r²SCAN gives tetragonal FePt₂Cu [P4/mmm] a ΔHf of -0.3 eV per atom. r2SCAN+rVV10 gives orthorhombic Ti₂SnO₅ [Pbca] a mass density of 4.98 g/cm3, an E_compound − E_competing phases of 23 meV per atom and an E_coh of 6.32 eV per atom. r²SCAN gives trigonal Hf₃Mn₄Ni₉ [P3̄m1] a ΔHf of -0.3 eV per atom. HSE gives orthorhombic Rb₃SeS₂ [Pbam] a calculated lowest direct bandgap of 2.48 eV and a calculated Eg (with SOC) of 2.40 eV.